## orthorhombic Ag2S [P212121, orthorhombic]
r2SCAN with spin–orbit coupling results
remark: The undoped crystal's own electrons and holes change the coefficient by 10 μV/K or more up to 10²⁰ per cm³ at 300 K, up to 10²⁰ at 600 K and up to 10²⁰ at 900 K, and the second set's often at heavier doping and lower temperature too. Those values, of which some even have their sign reversed, hang on the overlap, and on giving electrons and holes the same relaxation time. r2SCAN can close a real gap. HSE06 gives these bands a gap of 0.11 eV
Seebeck coefficient Sc of the undoped material at 300 K: -61 uV/K
Seebeck coefficient Sc of the undoped material at 600 K: -51 uV/K
Seebeck coefficient Sc of the undoped material at 900 K: -45 uV/K

## tetragonal CdZnSn2As4 [I-4, tetragonal]
HSE06 with spin–orbit coupling results
undoped Seebeck coefficient at 300 K: -611 uV/K
undoped Seebeck coefficient at 600 K: -289 uV/K
undoped Seebeck coefficient at 900 K: -185 uV/K

## orthorhombic RhAsS [Pca21, orthorhombic]
HSE06 with spin–orbit coupling results
Seebeck coefficient along a at zero doping and T = 900 K: 343 uV/K
undoped b-axis Seebeck coefficient at 900 K: 436 uV/K
Seebeck coefficient Sc of the undoped material at 900 K: 186 uV/K

## monoclinic CdZnTeSe [Cc, monoclinic]
r2SCAN with spin–orbit coupling results
undoped Seebeck coefficient at 600 K: -714 uV/K
undoped Seebeck coefficient at 900 K: -476 uV/K